DFT results

compound & space group & functional & shear modulus G [GPa] & E-modulus [GPa] \\
\hline
HfNb₂Os₂Ta₂W₁₂ & R3̄m, no. 166 & r²SCAN & 141 & 364 \\
PbB2O4 & P21/c & r²SCAN & 54 & 139 \\